Calculations on gaseous HfOI (name: iodooxohafnium) with binary-encounter-Bethe (BEB) theory on G0W0 levels//ωB97X-D3(BJ) (remark: not checked against measurements) yield a Maxwellian EII rate coefficient at kT_e = 2 eV of 8.3e-16 m³/s, a Maxwellian EII rate coefficient at kT_e = 3 eV of 5.2e-15 m³/s, a Maxwellian EII rate coefficient at kT_e = 5 eV of 2.7e-14 m³/s and a Maxwellian EII rate coefficient at kT_e = 10 eV of 1.1e-13 m³/s.
Calculations on gaseous InH(OH)2 (name: hydridodihydroxoindium) with binary-encounter-Bethe (BEB) theory on G0W0 levels//ωB97X-D3(BJ) (remark: not checked against measurements) yield a Maxwellian EII rate coefficient at kT_e = 2 eV of 1.5e-16 m³/s, a Maxwellian EII rate coefficient at kT_e = 3 eV of 1.4e-15 m³/s, a Maxwellian EII rate coefficient at kT_e = 5 eV of 9.8e-15 m³/s and a Maxwellian EII rate coefficient at kT_e = 10 eV of 5.4e-14 m³/s.
Calculations on gaseous SiMe2(OSiMe3)2 (name: octamethyltrisiloxane) with binary-encounter-Bethe (BEB) theory on G0W0 levels//ωB97X-D3(BJ) (remark: not checked against measurements) yield a Maxwellian EII rate coefficient at kT_e = 2 eV of 6.4e-16 m³/s, a Maxwellian EII rate coefficient at kT_e = 3 eV of 6.2e-15 m³/s, a Maxwellian EII rate coefficient at kT_e = 5 eV of 4.6e-14 m³/s and a Maxwellian EII rate coefficient at kT_e = 10 eV of 2.6e-13 m³/s.
With binary-encounter-Bethe (BEB) theory on G0W0 levels//ωB97X-D3(BJ), we obtain for gaseous Pt(MeCp)Me2 (name: dimethyl(methylcyclopentadienyl)platinum) (remark: not checked against measurements) a Maxwellian EII rate coefficient at kT_e = 2 eV of 1.5e-15 m³/s, a Maxwellian EII rate coefficient at kT_e = 3 eV of 9.2e-15 m³/s, a Maxwellian EII rate coefficient at kT_e = 5 eV of 5e-14 m³/s and a Maxwellian EII rate coefficient at kT_e = 10 eV of 2.3e-13 m³/s.
Calculations on gaseous Ga(OAc)3 (name: tris(acetato)gallium) with binary-encounter-Bethe (BEB) theory on Hartree-Fock orbitals with an ωB97M-V threshold (remark: not checked against measurements) yield a Maxwellian EII rate coefficient at kT_e = 2 eV of 1.7e-16 m³/s, a Maxwellian EII rate coefficient at kT_e = 3 eV of 2e-15 m³/s and a Maxwellian EII rate coefficient at kT_e = 5 eV of 1.7e-14 m³/s.
With binary-encounter-Bethe (BEB) theory on G0W0 levels//ωB97X-D3(BJ), we obtain for gaseous CFI3 (name: fluorotriiodomethane) (remark: not checked against measurements) a Maxwellian EII rate coefficient at kT_e = 2 eV of 9.3e-16 m³/s, a Maxwellian EII rate coefficient at kT_e = 3 eV of 6.6e-15 m³/s, a Maxwellian EII rate coefficient at kT_e = 5 eV of 3.7e-14 m³/s and a Maxwellian EII rate coefficient at kT_e = 10 eV of 1.6e-13 m³/s.
With binary-encounter-Bethe (BEB) theory on G0W0 levels//ωB97X-D3(BJ), we obtain for gaseous AlMe2(CF3) (name: dimethyl(trifluoromethyl)aluminium) (remark: not checked against measurements) a Maxwellian EII rate coefficient at kT_e = 2 eV of 1.6e-16 m³/s, a Maxwellian EII rate coefficient at kT_e = 3 eV of 1.6e-15 m³/s, a Maxwellian EII rate coefficient at kT_e = 5 eV of 1.3e-14 m³/s and a Maxwellian EII rate coefficient at kT_e = 10 eV of 8.1e-14 m³/s.
Calculations on gaseous WF5Cl (name: chloropentafluorotungsten) with binary-encounter-Bethe (BEB) theory on G0W0 levels//ωB97X-D3(BJ) (remark: not checked against measurements) yield a Maxwellian EII rate coefficient at kT_e = 2 eV of 5.2e-17 m³/s, a Maxwellian EII rate coefficient at kT_e = 3 eV of 7.6e-16 m³/s, a Maxwellian EII rate coefficient at kT_e = 5 eV of 7.8e-15 m³/s and a Maxwellian EII rate coefficient at kT_e = 10 eV of 5.8e-14 m³/s.
With binary-encounter-Bethe (BEB) theory on G0W0 levels//ωB97X-D3(BJ), we obtain for gaseous Fe(acac) (name: (acetylacetonato)iron) (remark: not checked against measurements; a ground state's spin is unsure) a Maxwellian EII rate coefficient at kT_e = 2 eV of 1.2e-15 m³/s, a Maxwellian EII rate coefficient at kT_e = 3 eV of 6.1e-15 m³/s, a Maxwellian EII rate coefficient at kT_e = 5 eV of 3e-14 m³/s and a Maxwellian EII rate coefficient at kT_e = 10 eV of 1.4e-13 m³/s.
Calculations on gaseous FeI(CO)4 (name: tetracarbonyliodoiron) with binary-encounter-Bethe (BEB) theory on G0W0 levels//ωB97X-D3(BJ) (remark: not checked against measurements) yield a Maxwellian EII rate coefficient at kT_e = 2 eV of 7.9e-16 m³/s, a Maxwellian EII rate coefficient at kT_e = 3 eV of 5e-15 m³/s, a Maxwellian EII rate coefficient at kT_e = 5 eV of 2.7e-14 m³/s and a Maxwellian EII rate coefficient at kT_e = 10 eV of 1.3e-13 m³/s.
With binary-encounter-Bethe (BEB) theory on G0W0 levels//ωB97X-D3(BJ), we obtain for gaseous GaHMe2 (name: hydridodimethylgallium) (remark: not checked against measurements) a Maxwellian EII rate coefficient at kT_e = 2 eV of 2.4e-16 m³/s, a Maxwellian EII rate coefficient at kT_e = 3 eV of 2e-15 m³/s, a Maxwellian EII rate coefficient at kT_e = 5 eV of 1.4e-14 m³/s and a Maxwellian EII rate coefficient at kT_e = 10 eV of 7.2e-14 m³/s.
Calculations on gaseous MoF5(hmds) (name: (bis(trimethylsilyl)amido)pentafluoromolybdenum) with binary-encounter-Bethe (BEB) theory on G0W0 levels//ωB97X-D3(BJ) (remark: not checked against measurements) yield a Maxwellian EII rate coefficient at kT_e = 2 eV of 3.8e-16 m³/s, a Maxwellian EII rate coefficient at kT_e = 3 eV of 4.2e-15 m³/s, a Maxwellian EII rate coefficient at kT_e = 5 eV of 3.4e-14 m³/s and a Maxwellian EII rate coefficient at kT_e = 10 eV of 2.1e-13 m³/s.
Calculations on gaseous CClBr2I (name: dibromochloroiodomethane) with binary-encounter-Bethe (BEB) theory on G0W0 levels//ωB97X-D3(BJ) (remark: not checked against measurements) yield a Maxwellian EII rate coefficient at kT_e = 2 eV of 6.7e-16 m³/s, a Maxwellian EII rate coefficient at kT_e = 3 eV of 5.4e-15 m³/s, a Maxwellian EII rate coefficient at kT_e = 5 eV of 3.3e-14 m³/s and a Maxwellian EII rate coefficient at kT_e = 10 eV of 1.5e-13 m³/s.
Calculations on gaseous RuBr4 (name: ruthenium tetrabromide) with binary-encounter-Bethe (BEB) theory on G0W0 levels//ωB97X-D3(BJ) (remark: not checked against measurements) yield a Maxwellian EII rate coefficient at kT_e = 2 eV of 8e-16 m³/s, a Maxwellian EII rate coefficient at kT_e = 3 eV of 6.3e-15 m³/s, a Maxwellian EII rate coefficient at kT_e = 5 eV of 3.9e-14 m³/s and a Maxwellian EII rate coefficient at kT_e = 10 eV of 1.8e-13 m³/s.
With binary-encounter-Bethe (BEB) theory on G0W0 levels//ωB97X-D3(BJ), we obtain for gaseous GaMe2(nBu) (name: butyldimethylgallium) (remark: not checked against measurements) a Maxwellian EII rate coefficient at kT_e = 2 eV of 5.2e-16 m³/s, a Maxwellian EII rate coefficient at kT_e = 3 eV of 4.3e-15 m³/s, a Maxwellian EII rate coefficient at kT_e = 5 eV of 2.9e-14 m³/s and a Maxwellian EII rate coefficient at kT_e = 10 eV of 1.5e-13 m³/s.
With binary-encounter-Bethe (BEB) theory on G0W0 levels//ωB97X-D3(BJ), we obtain for gaseous WHCl2 (name: dichlorohydridotungsten) (remark: not checked against measurements) a Maxwellian EII rate coefficient at kT_e = 2 eV of 4.6e-16 m³/s, a Maxwellian EII rate coefficient at kT_e = 3 eV of 3.4e-15 m³/s, a Maxwellian EII rate coefficient at kT_e = 5 eV of 2.1e-14 m³/s and a Maxwellian EII rate coefficient at kT_e = 10 eV of 1e-13 m³/s.
Calculations on gaseous Fe(PF3) (name: (trifluorophosphine)iron) with binary-encounter-Bethe (BEB) theory on Hartree-Fock orbitals with an ωB97M-V threshold (remark: not checked against measurements; a ground state's spin is unsure) yield a Maxwellian EII rate coefficient at kT_e = 2 eV of 1.2e-15 m³/s and a Maxwellian EII rate coefficient at kT_e = 3 eV of 5e-15 m³/s.
Calculations on gaseous Mg(vinyl)Cl (name: chloro(vinyl)magnesium) with binary-encounter-Bethe (BEB) theory on Hartree-Fock orbitals with an ωB97M-V threshold (remark: not checked against measurements) yield a Maxwellian EII rate coefficient at kT_e = 2 eV of 3.6e-16 m³/s.
Calculations on gaseous Zr(OMe)3 (name: trimethoxozirconium) with binary-encounter-Bethe (BEB) theory on G0W0 levels//ωB97X-D3(BJ) (remark: not checked against measurements) yield a Maxwellian EII rate coefficient at kT_e = 2 eV of 1.4e-15 m³/s, a Maxwellian EII rate coefficient at kT_e = 3 eV of 6.9e-15 m³/s, a Maxwellian EII rate coefficient at kT_e = 5 eV of 3.3e-14 m³/s and a Maxwellian EII rate coefficient at kT_e = 10 eV of 1.5e-13 m³/s.
With binary-encounter-Bethe (BEB) theory on G0W0 levels//ωB97X-D3(BJ), we obtain for gaseous CCl2I2 (name: dichlorodiiodomethane) (remark: not checked against measurements) a Maxwellian EII rate coefficient at kT_e = 2 eV of 7.7e-16 m³/s, a Maxwellian EII rate coefficient at kT_e = 3 eV of 5.9e-15 m³/s, a Maxwellian EII rate coefficient at kT_e = 5 eV of 3.5e-14 m³/s and a Maxwellian EII rate coefficient at kT_e = 10 eV of 1.6e-13 m³/s.
With binary-encounter-Bethe (BEB) theory on G0W0 levels//ωB97X-D3(BJ), we obtain for gaseous CoO (name: cobalt monoxide) (remark: not checked against measurements) a Maxwellian EII rate coefficient at kT_e = 2 eV of 2.3e-16 m³/s, a Maxwellian EII rate coefficient at kT_e = 3 eV of 1.6e-15 m³/s, a Maxwellian EII rate coefficient at kT_e = 5 eV of 8.9e-15 m³/s and a Maxwellian EII rate coefficient at kT_e = 10 eV of 4.1e-14 m³/s.
With binary-encounter-Bethe (BEB) theory on G0W0 levels//ωB97X-D3(BJ), we obtain for gaseous Sn(SiH3) (name: (silyl)tin) (remark: not checked against measurements) a Maxwellian EII rate coefficient at kT_e = 2 eV of 1.3e-15 m³/s, a Maxwellian EII rate coefficient at kT_e = 3 eV of 6.7e-15 m³/s, a Maxwellian EII rate coefficient at kT_e = 5 eV of 2.9e-14 m³/s and a Maxwellian EII rate coefficient at kT_e = 10 eV of 1.1e-13 m³/s.
With binary-encounter-Bethe (BEB) theory on G0W0 levels//ωB97X-D3(BJ), we obtain for gaseous BuPO3H2 (name: butylphosphonic acid) (remark: not checked against measurements) a Maxwellian EII rate coefficient at kT_e = 2 eV of 2.3e-16 m³/s, a Maxwellian EII rate coefficient at kT_e = 3 eV of 2.5e-15 m³/s, a Maxwellian EII rate coefficient at kT_e = 5 eV of 2e-14 m³/s and a Maxwellian EII rate coefficient at kT_e = 10 eV of 1.2e-13 m³/s.
With binary-encounter-Bethe (BEB) theory on G0W0 levels//ωB97X-D3(BJ), we obtain for gaseous WF5(SH) (name: pentafluoro(sulfanyl)tungsten) (remark: not checked against measurements) a Maxwellian EII rate coefficient at kT_e = 2 eV of 1.1e-16 m³/s, a Maxwellian EII rate coefficient at kT_e = 3 eV of 1.2e-15 m³/s, a Maxwellian EII rate coefficient at kT_e = 5 eV of 1e-14 m³/s and a Maxwellian EII rate coefficient at kT_e = 10 eV of 6.7e-14 m³/s.